Calculated properties

* orthorhombic Hf5B6 (Cmmm): DFT-r2SCAN shear modulus 193 GPa, Young's modulus 445 GPa
* monoclinic BiNaO2 (C2/c): r²SCAN+rVV10 shear modulus 26 GPa, Young's modulus 67 GPa
* trigonal Sc3Sb2S (P-3m1): DFT-r2SCAN shear modulus 48 GPa, Young's modulus 120 GPa
* tetragonal ZrLa4N5 (I4): DFT-r2SCAN shear modulus 70 GPa, Young's modulus 177 GPa